Calculated properties

an extra Ni atom in amorphous Y2O3, charge +2, mean over cells' lowest sites by r²SCAN (remark: this method missed its lab check; a learned potential made the glass) => shortest interatomic distance from Ni 1.88 Å
GaP in F4̄3m, interstitial Ni at the Ga core of the perfect 60° dislocation, Burgers vector 1/2⟨110⟩, line along ⟨110⟩, glide plane (111), core structure: glide set, with a 5/7 ring and a single period, one defect per 15.4 Å of line by r²SCAN => Ni nearest-neighbour distance at the dislocation core (q = 0) 2.36 Å, q_Löwdin(Ni) at the dislocation core, defect charge q = 0 0.57 e, distance r from the core center, most stable site, charge state 0 1.3 Å, Voronoi excess volume, before segregation, of its most favourable core site at charge 0 10.8 %